Computed values

- B2 RhMg, no grain boundaries, completely diffuse surface scattering, orientation average: PBEsol + a Boltzmann size-effect model (remark: not checked against measurements; its bulk resistivity comes from a calculation that missed its lab check) 295 K resistivity of a 5 nm-thick film 12.0 uOhm cm, 295 K resistivity of a 10 nm-thick film 8.66 uOhm cm, 295 K resistivity of a 20 nm-thick film 6.80 uOhm cm, 295 K resistivity of a 50 nm-thick film 5.65 uOhm cm
- MgAlSi [Pnma], (011) top surface, current in that plane and perpendicular to [100], single crystal with fully diffuse surfaces: r2SCAN + a Boltzmann size-effect model (remark: not checked against measurements; its bulk resistivity comes from a calculation that missed its lab check) 295 K resistivity of a 5 nm-thick film 23.7 uOhm cm, 295 K resistivity of a 10 nm-thick film 17.0 uOhm cm, 295 K resistivity of a 20 nm-thick film 13.3 uOhm cm
- rocksalt YS, no grain boundaries, completely diffuse surface scattering, orientation average: RPBE + a Boltzmann size-effect model (remark: not checked against measurements; its bulk resistivity comes from a calculation that missed its lab check) 295 K resistivity of a 5 nm-thick film 39.9 uOhm cm, 295 K resistivity of a 10 nm-thick film 34.7 uOhm cm, 295 K resistivity of a 20 nm-thick film 32.3 uOhm cm, 295 K resistivity of a 50 nm-thick film 31.0 uOhm cm
- VIr3 [Pm-3m], averaged over orientations, single crystal with fully diffuse surfaces: r2SCAN + SOC + a Boltzmann size-effect model (remark: not checked against measurements; its bulk resistivity comes from a calculation that missed its lab check) 295 K resistivity of a 5 nm-thick film 23.3 uOhm cm, 295 K resistivity of a 10 nm-thick film 18.1 uOhm cm, 295 K resistivity of a 20 nm-thick film 15.2 uOhm cm, 295 K resistivity of a 50 nm-thick film 13.5 uOhm cm
- Mo3B2 [P4/mbm], (111) top surface, current in that plane and perpendicular to [10-1], single crystal with fully diffuse surfaces: r2SCAN + a Boltzmann size-effect model (remark: not checked against measurements; its bulk resistivity comes from a calculation that missed its lab check) 295 K resistivity of a 5 nm-thick film 27.6 uOhm cm, 295 K resistivity of a 10 nm-thick film 23.7 uOhm cm, 295 K resistivity of a 20 nm-thick film 21.8 uOhm cm
- LiPt [P-6m2], (0001) top surface, current along [11-20], single crystal with fully diffuse surfaces: r2SCAN + a Boltzmann size-effect model (remark: not checked against measurements; its bulk resistivity comes from a calculation that missed its lab check) 295 K resistivity of a 5 nm-thick film 4.35 uOhm cm, 295 K resistivity of a 10 nm-thick film 3.95 uOhm cm, 295 K resistivity of a 20 nm-thick film 3.71 uOhm cm
- L10 ZnPt, (100) single crystal, transport along [010], fully diffuse surface scattering (p = 0): r2SCAN + a Boltzmann size-effect model (remark: not checked against measurements; its bulk resistivity comes from a calculation that missed its lab check) 295 K resistivity of a 5 nm-thick film 20.3 uOhm cm, 295 K resistivity of a 10 nm-thick film 12.4 uOhm cm, 295 K resistivity of a 20 nm-thick film 8.03 uOhm cm
- FeB-type TiSi, (001) surface orientation, in-plane transport direction orthogonal to [010], no grain boundaries, purely diffuse surface scattering: r2SCAN + a Boltzmann size-effect model (remark: not checked against measurements; its bulk resistivity comes from a calculation that missed its lab check) 295 K resistivity of a 5 nm-thick film 44.8 uOhm cm, 295 K resistivity of a 10 nm-thick film 33.8 uOhm cm, 295 K resistivity of a 20 nm-thick film 27.5 uOhm cm
- WAl₅ [#182], (11-20) single crystal, transport along [1-100], fully diffuse surface scattering (p = 0): r2SCAN + a Boltzmann size-effect model (remark: not checked against measurements; its bulk resistivity comes from a calculation that missed its lab check) 295 K resistivity of a 5 nm-thick film 32.0 uOhm cm, 295 K resistivity of a 10 nm-thick film 21.8 uOhm cm, 295 K resistivity of a 20 nm-thick film 15.9 uOhm cm
- Co₂HfSi₂ [#139], (001) surface orientation, in-plane transport direction orthogonal to [100], no grain boundaries, purely diffuse surface scattering: r2SCAN + a Boltzmann size-effect model (remark: not checked against measurements; its bulk resistivity comes from a calculation that missed its lab check) 295 K resistivity of a 5 nm-thick film 37.4 uOhm cm, 295 K resistivity of a 10 nm-thick film 28.6 uOhm cm, 295 K resistivity of a 20 nm-thick film 23.3 uOhm cm
- Cu₂CaGe₂ [#139], (001) surface orientation, in-plane transport direction orthogonal to [100], no grain boundaries, purely diffuse surface scattering: r2SCAN + a Boltzmann size-effect model (remark: not checked against measurements; its bulk resistivity comes from a calculation that missed its lab check) 295 K resistivity of a 5 nm-thick film 24.3 uOhm cm, 295 K resistivity of a 10 nm-thick film 18.7 uOhm cm, 295 K resistivity of a 20 nm-thick film 15.3 uOhm cm
- LiIrGa2 [Fm-3m], (001) top surface, current along [110], single crystal with fully diffuse surfaces: r2SCAN + a Boltzmann size-effect model (remark: not checked against measurements; its bulk resistivity comes from a calculation that missed its lab check) 295 K resistivity of a 5 nm-thick film 27.0 uOhm cm, 295 K resistivity of a 10 nm-thick film 22.2 uOhm cm, 295 K resistivity of a 20 nm-thick film 19.7 uOhm cm
- Re₃N [#187], no grain boundaries, completely diffuse surface scattering, orientation average: PBEsol + a Boltzmann size-effect model (remark: not checked against measurements; its bulk resistivity comes from a calculation that missed its lab check) 295 K resistivity of a 5 nm-thick film 22.6 uOhm cm, 295 K resistivity of a 10 nm-thick film 18.0 uOhm cm, 295 K resistivity of a 20 nm-thick film 15.7 uOhm cm, 295 K resistivity of a 50 nm-thick film 14.4 uOhm cm
- A15 AlMo₃, no grain boundaries, completely diffuse surface scattering, orientation average: r2SCAN + SOC + a Boltzmann size-effect model (remark: not checked against measurements; its bulk resistivity comes from a calculation that missed its lab check) 295 K resistivity of a 5 nm-thick film 35.7 uOhm cm, 295 K resistivity of a 10 nm-thick film 28.5 uOhm cm, 295 K resistivity of a 20 nm-thick film 24.9 uOhm cm, 295 K resistivity of a 50 nm-thick film 22.8 uOhm cm
- CrB-type TaB, no grain boundaries, completely diffuse surface scattering, orientation average: RPBE + a Boltzmann size-effect model (remark: not checked against measurements; its bulk resistivity comes from a calculation that missed its lab check) 295 K resistivity of a 5 nm-thick film 23.8 uOhm cm, 295 K resistivity of a 10 nm-thick film 17.2 uOhm cm, 295 K resistivity of a 20 nm-thick film 13.5 uOhm cm, 295 K resistivity of a 50 nm-thick film 11.2 uOhm cm
- CaCu5 [P6/mmm], averaged over orientations, single crystal with fully diffuse surfaces: r2SCAN + a Boltzmann size-effect model (remark: not checked against measurements; its bulk resistivity comes from a calculation that missed its lab check) 295 K resistivity of a 5 nm-thick film 16.2 uOhm cm, 295 K resistivity of a 10 nm-thick film 11.4 uOhm cm, 295 K resistivity of a 20 nm-thick film 8.73 uOhm cm, 295 K resistivity of a 50 nm-thick film 7.05 uOhm cm